Calculated properties

compound, case, functional, remark, result
single Rh adatom on bare bixbyite In2O3(111), including any reaction with the surface, r²SCAN+rVV10, "this method missed its lab check; it reacts with the surface, and a lower structure may well be missing", single-atom adsorption strength relative to the gas-phase atom (higher = more strongly bound) 2.93 eV
[B(O₂)(OH)₃]²⁻ dianion in the aqueous phase, "tetrahedral, singlet, ligand bound by 1 O; ligand, in any protonation state: peroxide", ωB97M-V/SMD//B3LYP-D4 with no outer waters, -, highest occupied molecular orbital (HOMO) energy -7.695 eV; E(LUMO) (may correspond to a diffuse state) 0.981 eV; ΔG_solv (implicit solvent) -1008.3 kJ/mol; dipole moment about the center of mass 3.56 D
a-InGaZnO (In:Ga:Zn = 5:1:3), "H atom (neighbours Zn at 1.79 Å (which has 4 O), In at 1.96 Å (5 O); nearest O at 2.33 and 2.41 Å) with the most spin in its sphere at interstitial H (charge 0; as H on metal; nearest metals Zn at 1.8 Å, In at 2.0 Å, In at 2.7 Å, Zn at 2.9 Å and Zn at 3.6 Å)", DFT-r2SCAN, a learned potential made the glass; the structure isn't a minimum in HSE06; this form is never the stable one in HSE06, atomic s spin population ρ_s in the PAW sphere 0.185 electrons
product complex of the gas-phase reaction Hf(N(CH3)2)3Cp + C6H5OH → Hf(OC6H5)(N(CH3)2)2Cp + HN(CH3)2, "singlet; second reactant: a molecular model of a phenolic hydroxyl; surface modeled: an oxidised carbon mask, or a resist", PW6B95-D3(BJ)//ωB97X-D3(BJ), not checked against measurements, H − H(separated reactants) at 298 K -130.8 kJ/mol